Pd2Ga3 (P-3m1), on the lattice of Pd2Al3 by MACE-MPA-0 (machine-learned potential) -> lowest optical-branch frequency at the BZ center (negative for an imaginary mode) 89.01 1/cm
MgZn5O6 (P3m1) by DFT (r2SCAN) (remark: without LO-TO splitting) -> highest Γ-point phonon frequency 620 1/cm
MoTi2HfN4 (P3m1) by DFT-PBEsol -> volume 9.9 Å3/atom
Mg3Ba2Si (R-3m) by hybrid DFT (HSE06) -> enthalpy of formation -0.12 eV/atom
Cd2Hg2Se3Te (Pm), ε_biax = -1.5% in the (100) plane by DFT (r2SCAN) (remark: without LO-TO splitting) -> highest Γ-point phonon frequency 189 1/cm
Ir2Co4AlGa5 (I4/mmm) by HSE12s -> DOS near E_F (about ±0.4 eV) 0.278 states/eV per atom, near-E_F spin polarization -39.36 %, maximum atom-resolved spin moment 1.855 μ_B
Sn2CdBeSb2As2 (Fmm2) by revTPSS (remark: doubtful: it includes the strain energy of another functional's geometry) -> enthalpy of formation -0.02 eV/atom
Ni2CaSi (R-3m) by PET-OMat-S (machine-learned potential) -> bulk modulus B 79 GPa
Ti2BiNaO6 (R3) by r2SCAN+D3(BJ)-ATM -> enthalpy of formation -2.68 eV/atom
Ra3SrO4 (Cmmm) by DFT-PBEsol -> enthalpy of formation -2.43 eV/atom
ZrMnCu2Se4 (Fmm2) by hybrid DFT (HSE06) -> computed bandgap 2.13 eV
Sn2YCa (Amm2) by DFT (r2SCAN) -> DOS near E_F (about ±0.2 eV) 0.601 states/eV per atom, average Fermi velocity 4.029 10⁵ m/s, direction-averaged Drude plasma frequency 3.282 eV, mean ρ_0 × λ over crystal directions 21.14 10⁻¹⁶ Ω m²